Computed values

1. Ba₂IrGaN in P4/mmm, substitutional O on the N site (O_N), doped with 25% oxygen: optB88-vdW (remark: doubtful: the cells may differ in a second way, such as a distortion that only some of them made, so their differences needn't come from the stated change) DOS near EF (about ±0.4 eV) 0.570 states/eV per atom
2. Fe₄CoAl₂ in R3̄m, neutral Al-on-Fe antisite (Al_Fe) (next to 4 Al, 3 Co and 7 Fe), 28-atom cell, chemical potentials of the pure elements: MACE-MPA-0 (machine-learned potential) formation energy E_f 0.0 eV
3. CaPd₄In₂ in P4₂/mnm: optB88-vdW DOS near EF (about ±0.4 eV) 0.463 states/eV per atom
4. TaWMo₂ in Immm: LDA (VWN) DOS near EF (about ±0.2 eV) 0.430 states/eV per atom, Fermi-surface average of vF 7.571 10⁵ m/s